Calculated properties

Formula  Space group  System  Functional  Remark  Result
ordered Ge0.75Si0.25  P3m1, No. 156  (10-10) slab  r²SCAN  may be polar  surface energy σ 1.06 J/m^2
Ni3SiP12  R-3, No. 148  -  r²SCAN  -  magnetic moment per atom 0.00 μB per atom